Simulation summary

Q: What does r2SCAN+rVV10 give for the etch step (*Si)3Si• + SF6(g) → (*Si)3SiF + SF5(g) (the dangling bond taking F from SF6) on Si(111), with one H on each top Si atom (1.15 nm² cell) (remark: not checked against measurements)?
A: The energy of adsorption before reaction (negative = favourable) is -0.19 eV, the ΔE_rxn with reactants and products at infinite separation is -1.52 eV, the adsorbed product complex energy with respect to the isolated reactants is -1.78 eV and the desorption energy of the gas-phase product is 0.26 eV.

Q: What does ωB97M-V//r2SCAN+rVV10 give for the etch step (*NH)(*O)2SiF + H2O(g) → (*O)2SiF(OH) + *NH2 (H2O breaking the Si-N back bond; NH in place of one of the site's O neighbours) on hydroxylated α-cristobalite SiO₂(101) surface with a single-silanol density of 4.9 OH/nm² (cell area 1.63 nm²) (remark: not checked against measurements)?
A: The adsorption energy of the reactant in the initial state, negative when bound is -0.54 eV and the reaction energy ΔE = E(product) − E(separated reactants), most favorable site found is -0.02 eV.